HSE06 gives C on O's site next to a vacancy of O in HfO2 (Pca21) (charge +1, spin 1/2, on the O site with 4 Hf at a mean 2.18 Å and the O site with 4 Hf at a mean 2.18 Å, about C1 symmetry, nucleus: O with 3 Hf at 2.03 to 2.13 Å, 2.78 Å from the atom with the most spin) (remark: this charge is never the stable one; the electron may be partly the host's own) an isotropic part of the ¹⁷O hyperfine tensor of -12.9 MHz, a uniaxial hyperfine constant b of the oxygen-17 nucleus (A∥ = a + 2b) of -6.53 MHz, a ¹⁷O quadrupolar coupling constant CQ of 1.62 MHz, an asymmetry parameter η of 0.38, a spin-up minus spin-down electron count in the atom's Voronoi cell of 0.043 electrons and a s-orbital spin population in the atom's PAW sphere of 0.002 electrons.